DFT results

SCAN+rVV10 predicts that ordered Sn₂HgS₁.₅Te₁.₅ (Pm) has a median energy of the optical transitions of 2.157 eV.
optB86b-vdW predicts that Pt substituting for Li in ferroelectric lithium metaniobate (1 out of 14) (remark: doubtful: it includes the strain energy of another functional's geometry) has a substitution energy of 6.9 eV.
HSE12 gives Ni substituting for Ge in A15 Mo₃Ge (25% Ni substitution) a density of states within about 0.4 eV of the Fermi level of 0.388 states/eV per atom.
HSE06 gives ordered KRhSe₁.₅S₀.₅ (Cm) a bulk modulus of 62 GPa.
r2SCAN gives ordered PbSnS₁.₅Se₀.₅ (R-3m) (remark: doubtful: the gap is so narrow that the bands may be crossed or inverted) a theoretical band gap of 0.1 eV.
HISS gives Ru₂CoPtAl₄ (Cmmm) a density of states within about 0.4 eV of the Fermi level of 0.210 states/eV per atom, a spin polarisation near the Fermi level of -3.78 % and a largest spin moment on one atom of 1.495 μB.
LDA predicts that a neutral B interstitial in LaFeSi₂ (P2₁/m) (calculated in a cell of 32 atoms) has a density of states within about 0.4 eV of the Fermi level of 0.546 states/eV per atom.
PBEsol gives the (010) surface of Zr2TiRuN4 (P21/m) (8.0 Å film) a work function of 3.5 eV.
r2SCAN predicts that the neutral N vacancy (site 5 of 8) in ordered Sc₀.₂₅In₀.₁₂₅Al₀.₆₂₅N (Pm) (32-atom supercell, elemental reference states) has a formation energy of 2.8 eV.
HSEsol predicts that Zr substituting for Ta in triple perovskite barium cobalt tantalate (1 out of 4) (remark: doubtful) has a theoretical widest gap near the Fermi level of 2.268 eV.
OFR2 gives Nb4NiInC2 (P-6m2) a density of states within about 0.4 eV of the Fermi level of 0.509 states/eV per atom.
BEEF-vdW predicts that MnFePtAl3 (I4/mmm) has a density of states within about 0.4 eV of the Fermi level of 0.689 states/eV per atom, a spin polarisation near the Fermi level of -56.75 % and a largest spin moment on one atom of 1.531 μB.
HSE06 gives a neutral O self-interstitial in BaH₄O₃ (Pmc2₁) (calculated in a cell of 32 atoms) a theoretical widest gap near the Fermi level of 5.812 eV and a theoretical gap between filled and empty levels of 5.812 eV.
PBEsol predicts that the (100) surface of TiNiCu₂ (P4/nmm) (9.2 Å slab) has a density of states within about 0.2 eV of the Fermi level of 0.740 states/eV per atom.
r2SCAN gives Zr2TeSe (Amm2) a density of states within about 0.4 eV of the Fermi level of 0.438 states/eV per atom, a shear modulus (Hill average) of 63.65 GPa, a Young's modulus (Hill average) of 159.2 GPa, an energy of mixing from ZrTe and ZrSe in the P63/mmc structure of 38.78 meV/atom, a Poisson's ratio (Hill average) of 0.251 and a longitudinal speed of sound in a polycrystal of 5.120 km/s.
r2SCAN predicts that the (010) surface of TiTaAl₂C₄ (C2/m) (7.7 Å slab) has a surface energy of 2.9 J/m².
AM05 predicts that MgYAu₂ (P6₃/mmc) has a density of states within about 0.4 eV of the Fermi level of 0.539 states/eV per atom.
HISS gives ordered Ta₀.₂₅Nb₀.₇₅S₂ (Immm) (remark: doubtful: the cell and its end members may not have kept one structure) an energy of mixing from NbS2 and TaS2 in the P42/mnm structure of -21.32 meV/atom.
r2SCAN predicts that the (101) surface of FeCo₄ (I4/m) (7.6 Å slab) has a mean distance to the nearest neighbour of 2.355 Å, a distance between the film's outermost nuclei of 6.865 Å and a shortest distance between two atoms of 2.274 Å.
PBEsol gives ZnAl3 (C2/m) a bulk modulus of 84 GPa.
r2SCAN gives the (10-10) surface of Cs₃ClBr₂ (P-3m1) (17.4 Å slab) an ionization energy of 4.9 eV.
DSH gives the neutral O vacancy (site 3 of 5) in Ca₂VMnO₇ (Cm) (calculated in a cell of 33 atoms) a theoretical widest gap near the Fermi level of 4.671 eV, a theoretical gap between filled and empty levels of 4.671 eV, a net spin moment of the cell of 8 μB and a largest spin moment on one atom of 2.823 μB.
SOGGA11 predicts that a neutral In vacancy (site 1 of 6) in In6NPAs4 (Pm) (24-atom cell) (remark: doubtful: the moment doesn't fit the electron count, so bands are partly filled on this k-mesh) has a net spin moment of the cell of 0.777 μB and a largest spin moment on one atom of 0.182 μB.
PBEsol predicts that the (11-20) surface of Pb₃Sn₂Se₄Te (R3m) (8.6 Å slab) has an electron affinity of 3.8 eV.